Simulation summary

Task: estimate the vdW-DF3-opt1 result for PtZrSe2Te2 (P-3m1).
Answer: density of states within about 0.2 eV of the Fermi level 0.322 states/eV per atom